DFT results

r2SCAN meta-GGA gives NiSeY2 in Cmcm, #63 a reflectivity for light of wavelength 450 nm of 36 %, a reflectivity for light of wavelength 550 nm of 41 %, a reflectivity for light of wavelength 633 nm of 47 % and a reflectivity for light of wavelength 650 nm of 49 %.
r2SCAN meta-GGA gives Sc4Ni2RhAu in R-3m a reflectivity for light of wavelength 450 nm of 32 %, a reflectivity for light of wavelength 550 nm of 36 %, a reflectivity for light of wavelength 633 nm of 47 % and a reflectivity for light of wavelength 650 nm of 49 %.
r2SCAN meta-GGA predicts that Sr4Rh2Zn3 in C2/m has a reflectivity for light of wavelength 450 nm of 44 %, a reflectivity for light of wavelength 550 nm of 48 %, a reflectivity for light of wavelength 633 nm of 49 % and a reflectivity for light of wavelength 650 nm of 50 %.
r2SCAN meta-GGA predicts that Ag3AuY4 in P4/mmm, #123 has a reflectivity for light of wavelength 450 nm of 32 %, a reflectivity for light of wavelength 550 nm of 38 %, a reflectivity for light of wavelength 633 nm of 52 % and a reflectivity for light of wavelength 650 nm of 56 %.
r2SCAN meta-GGA gives beta-BW in Cmcm, #63 a reflectivity for light of wavelength 450 nm of 60 %, a reflectivity for light of wavelength 550 nm of 60 %, a reflectivity for light of wavelength 633 nm of 65 % and a reflectivity for light of wavelength 650 nm of 66 %.
r2SCAN meta-GGA predicts that Cr2GaMo in P42/mmc, #131 has a reflectivity for light of wavelength 450 nm of 52 %, a reflectivity for light of wavelength 550 nm of 54 %, a reflectivity for light of wavelength 633 nm of 53 % and a reflectivity for light of wavelength 650 nm of 53 %.
r²SCAN+U gives Fe2NiO9Sr3 in P-3m1, #164 a reflectivity for light of wavelength 450 nm of 40 %, a reflectivity for light of wavelength 550 nm of 23 %, a reflectivity for light of wavelength 633 nm of 21 % and a reflectivity for light of wavelength 650 nm of 21 %.
r2SCAN meta-GGA predicts that Au8SbZn2 in C2/m, #12 has a reflectivity for light of wavelength 450 nm of 68 %, a reflectivity for light of wavelength 550 nm of 71 %, a reflectivity for light of wavelength 633 nm of 73 % and a reflectivity for light of wavelength 650 nm of 73 %.
r2SCAN meta-GGA gives Zr4CuN2 in Cmcm a reflectivity for light of wavelength 450 nm of 45 %, a reflectivity for light of wavelength 550 nm of 51 %, a reflectivity for light of wavelength 633 nm of 51 % and a reflectivity for light of wavelength 650 nm of 51 %.
r2SCAN meta-GGA predicts that CuNiTi in Pnma, #62 has a reflectivity for light of wavelength 450 nm of 57 %, a reflectivity for light of wavelength 550 nm of 52 %, a reflectivity for light of wavelength 633 nm of 50 % and a reflectivity for light of wavelength 650 nm of 50 %.
r2SCAN meta-GGA gives ordered BaAu2Ge1.5Si0.5 in P-4m2, #115 a reflectivity for light of wavelength 450 nm of 48 %, a reflectivity for light of wavelength 550 nm of 47 %, a reflectivity for light of wavelength 633 nm of 52 % and a reflectivity for light of wavelength 650 nm of 54 %.
r2SCAN meta-GGA predicts that InS6Ta2 in P-3m1, #164 has a reflectivity for light of wavelength 450 nm of 40 %, a reflectivity for light of wavelength 550 nm of 37 %, a reflectivity for light of wavelength 633 nm of 34 % and a reflectivity for light of wavelength 650 nm of 34 %.
r2SCAN meta-GGA predicts that Al2BaGa2 in I4/mmm, #139 has a reflectivity for light of wavelength 450 nm of 62 %, a reflectivity for light of wavelength 550 nm of 61 %, a reflectivity for light of wavelength 633 nm of 58 % and a reflectivity for light of wavelength 650 nm of 57 %.
r2SCAN meta-GGA gives ordered Ba0.75Ca0.25Pd2 in R3m, #160 a reflectivity for light of wavelength 450 nm of 42 %, a reflectivity for light of wavelength 550 nm of 54 %, a reflectivity for light of wavelength 633 nm of 54 % and a reflectivity for light of wavelength 650 nm of 54 %.
r2SCAN meta-GGA predicts that Al2BaMg3 in C2/m, #12 has a reflectivity for light of wavelength 450 nm of 65 %, a reflectivity for light of wavelength 550 nm of 59 %, a reflectivity for light of wavelength 633 nm of 59 % and a reflectivity for light of wavelength 650 nm of 58 %.
r2SCAN meta-GGA gives HfZrIn in I4mm a reflectivity for light of wavelength 450 nm of 56 %, a reflectivity for light of wavelength 550 nm of 53 %, a reflectivity for light of wavelength 633 nm of 53 % and a reflectivity for light of wavelength 650 nm of 53 %.